PBEsol+DMFT gives intermetallic Sc3Ni6ZnIn2 (space group Immm) a maximum long-time d-shell magnetic moment in the paramagnetic phase of 0.093 μB, a largest unscreened (instantaneous) d-shell local moment of 0.989 μB and a quasi-particle mass in units of the bare band mass of 1.275.
PBEsol+DMFT predicts that potassium rhodium sulfide (KRhS2) (space group R-3m) has a maximum long-time d-shell magnetic moment in the paramagnetic phase of 0.000 μB and a largest unscreened (instantaneous) d-shell local moment of 1.150 μB.
PBEsol+DMFT predicts that Cd1 Cu2 S2 Se2 V1 (space group Fmm2) (on the lattice of Cu2CdSnS2Se2) has a maximum long-time d-shell magnetic moment in the paramagnetic phase of 1.319 μB, a largest unscreened (instantaneous) d-shell local moment of 2.121 μB and a quasi-particle mass in units of the bare band mass of 2.283.
PBEsol+DMFT gives nickel silver antimonide (Ni2AgSb) (space group Fm-3m) a maximum long-time d-shell magnetic moment in the paramagnetic phase of 0.068 μB, a largest unscreened (instantaneous) d-shell local moment of 0.930 μB and a quasi-particle mass in units of the bare band mass of 1.350.
PBEsol+DMFT predicts that hexagonal Fe3Sn (+3.6% shear strain between [11-20] and [0001]) has a maximum long-time d-shell magnetic moment in the paramagnetic phase of 1.911 μB and a largest unscreened (instantaneous) d-shell local moment of 2.394 μB.
PBEsol+DMFT predicts that intermetallic BaRh3Al2 (space group P6/mmm) has a maximum long-time d-shell magnetic moment in the paramagnetic phase of 0.051 μB, a largest unscreened (instantaneous) d-shell local moment of 1.073 μB and a quasi-particle mass in units of the bare band mass of 1.085.
PBEsol+DMFT gives CuAl2-type Zr2Ni a maximum long-time d-shell magnetic moment in the paramagnetic phase of 0.035 μB, a largest unscreened (instantaneous) d-shell local moment of 1.038 μB and a quasi-particle mass in units of the bare band mass of 1.049.
PBEsol+DMFT predicts that Mn6InGaC2 (space group Fm-3m) has a maximum long-time d-shell magnetic moment in the paramagnetic phase of 2.613 μB and a largest unscreened (instantaneous) d-shell local moment of 3.047 μB.